Simulation summary

| compound | system | theory | remark | defect formation energy in charge state +2 [eV] |
|---|---|---|---|---|
| missing O atom near the interface of a HfO2 film on Si(001) | 2.6 Å into the amorphous HfO2 from interface 2, the lower (001) face of Si against HfO2, at a site bonded to 3 Hf, Fermi level at the VBM of Si, against O2 molecules | HSE06 | one site in one model; a lower structure may be missing; not checked against measurements | 3.30 |